DFT results

DFT (r2SCAN) predicts that TiTaCuC (R3m) (on the lattice of TiTaAuC) has a mean density of states in a window of roughly ±0.2 eV centred on EF of 0.462 states/eV per atom, an average vF of 2.628 10⁵ m/s, a ħω_p (directional average) of 2.463 eV, an unscreened plasma energy in the basal plane of 2.747 eV, a ħω_p,c of 1.764 eV and a direction-averaged ρλ of 26.23 10⁻¹⁶ Ω m². DFT (PBEsol) gives NiCu3Ag (Cm) a volume of 12.2 A^3/atom.